Q: What does r2SCAN+D3(BJ) give for C6H22Br4N2Sn (P-1)?
A: The average volume per atom is 11.4 Å³ per atom.